## w-aluminum nitride, antimony-on-nitrogen substitution, charge +2, spin 1, about Cs symmetry, nucleus: Al with 4 N at 1.84 to 1.95 Å and 1 Al at 2.58 Å, 4.68 Å from the atom with the most spin, mean of 2 alike
r2SCAN on HSE06 geometries results
remark: the isotropic part lacks core polarization
²⁷Al Fermi contact coupling A_iso: 6.64 MHz
²⁷Al dipolar hyperfine coupling b (A_∥ = a_iso + 2b): 1.33 MHz

## corundum (alumina), osmium-on-aluminum substitution, charge -2, spin 1/2, about C1 symmetry, nucleus: Al with 6 O at 1.79 to 2.15 Å, 2.59 Å from the atom with the most spin
hybrid DFT (HSE06) results
remark: this charge is never the stable one; the isotropic part lacks core polarization
²⁷Al Fermi contact coupling A_iso: 26.7 MHz
²⁷Al dipolar hyperfine coupling b (A_∥ = a_iso + 2b): 2.62 MHz